With r2SCAN+rVV10, we obtain for a freestanding Hf<sub>0.5</sub>Zr<sub>0.5</sub>O<sub>2</sub> membrane with (110) faces and 8 cation layers, derived from the monoclinic P21/c polymorph (alternating Hf/Zr layers, coverage of 2 H<sub>2</sub>O per 38 Å² surface cell on each side) (remark: not checked against measurements) a mean d(M–H<sub>2</sub>O) for surface H<sub>2</sub>O bonded to 1 cation of 2.25 angstrom and a net Bader charge averaged over surface H<sub>2</sub>O units each bonded to 1 metal ion of 0.01 e.